Computed values

At the r²SCAN level, Sm2O3 (Cmc21) shows a ΔEf of -3.69 eV atom⁻¹. Measurements on Sm2O3 (phase not stated) find a formation enthalpy of -1823 kJ/mol, or -3.7788 eV/atom (298 K).
According to r²SCAN, Ba3Ir2Ga (Cm) has a ΔEf of -0.40 eV atom⁻¹.
According to r2SCAN+rVV10, ThTe (Pm-3m) has a ΔEf of -1.28 eV atom⁻¹.
According to r²SCAN, Sr4PtO6 (R-3c) has a ΔEf of -2.49 eV atom⁻¹.
At the r²SCAN level, PbSnO3 (Imma) shows a ΔEf of -1.57 eV atom⁻¹.
At the r²SCAN level, IrPbSn (F-43m) shows a ΔEf of -0.07 eV atom⁻¹.
At the GGA-PBE level, CsThRu4As4 (P4/mmm) shows a ΔEf of -0.52 eV atom⁻¹.
According to HSE, rhombohedral Pb2ScTaO6 has a ΔEf of -2.42 eV atom⁻¹.
At the r²SCAN level, TaAsSeS (R-3m) shows a ΔEf of -0.79 eV atom⁻¹.
According to r²SCAN, Pd8P (P4/nmm) has a ΔEf of -0.24 eV atom⁻¹.
According to GGA-PBE, BaAuSi (P-6m2) has a ΔEf of -0.60 eV atom⁻¹.
According to r2SCAN+rVV10, HfAsSe (P4/nmm) has a ΔEf of -1.07 eV atom⁻¹.
At the r2SCAN+rVV10 level, MgCl2 (P42/nmc) shows a ΔEf of -2.11 eV atom⁻¹. In the lab, MgCl2 (R-3m) shows a formation enthalpy of -641.32 kJ/mol (298.15 K).
According to r2SCAN+rVV10, wurtzite SiC has a ΔEf of -0.32 eV atom⁻¹. In experiments on SiC (β, cubic, F-43m), the formation enthalpy is -65.3 kJ/mol (298 K).
According to r2SCAN+rVV10, ceria (CeO2) (Fm-3m) has a ΔEf of -3.77 eV atom⁻¹. In experiments on it, the formation enthalpy is -1091 kJ/mol, or -3.769 eV/atom.
At the r²SCAN level, RbInMo2O8 (P-3m1) shows a ΔEf of -2.14 eV atom⁻¹.